First-principles data

compound; theory; remark; nearest surface N distance from adsorbate Ta [Å]; shortest adsorbate-surface Ta-Ta bond length [Å]; nearest surface Ta distance from adsorbate N [Å]; Ta-F bond length of the adsorbed species [Å]; F-H bond length of the adsorbed species [Å]; Ta-N bond length of the adsorbed species [Å]
Ta(NH2)(HF) adsorbate on an ε-TaN(10-11) slab with N termination; rev-vdW-DF2; some starts fell apart, so it may be short-lived; 1.97; 2.76; 2.37; 2.40; 1.01; 2.11